Calculated properties

compound	space group	theory	remark	ΔH_mix relative to SnPt2S2Se4 (C2/m) and SnPt2S2Te4 (C2/m) [meV atom⁻¹]
Pt2SnS2TeSe3	Cm	rMS-RPBEl	doubtful: it includes the strain energy of another functional's geometry	-5.445